Calculated properties

[HSE06 hybrid DFT] wurtzite AlN (P63mc), Ca on Al's site next to a vacancy of Al, net spin 2 μB at charge -2 and 1 μB at charge -3, in a metastable form at charge -2 (remark: the pair isn't bound at some charges; such values missed their lab check): emission width at 0 K (electron capture at charge -2) = 0.54 eV